Calculated properties

- Zr2SiAs (space group Pmn21, No. 31): DFT-PBEsol D_calc 6.633 g cm⁻³, average nearest-neighbour interatomic distance 2.657 Å, a-axis length 3.983 Å, cell parameter along the b axis 6.854 Å, unit-cell edge length c 5.236 Å, average As-site bond length (9 nearest neighbors) 2.746 Å
- Ti2ZrHfO8 (space group P-4m2, No. 115): HSEsol theoretical minimum direct energy gap 3.868 eV
- ZnPbO2 (space group P4/nmm, No. 129): PBE+D3(BJ) m_e* 0.22 m₀
- AlGaBAs3 (space group C2221, No. 20): DFT-PBE orientationally averaged effective hole mass (harmonic average) 0.188 m₀